Computed values

Ca$_{2}$Zn$_{5}$Si$_{3}$ [#99]
functional: r²SCAN
average QTAIM charge of Ca: 1.40 e
average QTAIM charge of Zn: -0.07 e
average QTAIM charge of Si: -0.81 e